RPBE + transition-state theory with r2SCAN vibrations predicts that TaSi2 (P6222) (0.2 at.% excess Si) (remark: the same calculation in r2SCAN missed its lab check on diffusion in compounds; a lower path may exist) has an activation energy for net-transport (non-tracer) diffusion of whole formula units along the c axis at 300 °C of 4.28 eV, a log10 Dc of whole formula units (Dc in cm²/s, net transport along c, not tracer) at 100 °C of -61.5, a log10 Dc of whole formula units (Dc in cm²/s, net transport along c, not tracer) at 300 °C of -41.3 and a log10 Dc of whole formula units (Dc in cm²/s, net transport along c, not tracer) at 400 °C of -35.7. r²SCAN predicts that a Si•(Si₂O) dangling bond near the SiO2/Si0.75Ge0.25(001) interface with the Si0.75Ge0.25 held to the Si in-plane lattice (0.7 Å into the Si0.75Ge0.25 from interface 2, total charge 0, reaction: Si• + H2O → Si-OH + H) (remark: one path at one site in one model; the released atom ends up bonded, not free; not checked against measurements) has an initial-state energy on the reaction path, measured from the bare neutral dangling bond and isolated H2O of 0.82 eV, an ETS − E(DB⁰) − E(H2O, gas) of 0.90 eV and a final-state energy on the reaction path, measured from the unreacted neutral dangling bond and isolated H2O of -0.28 eV.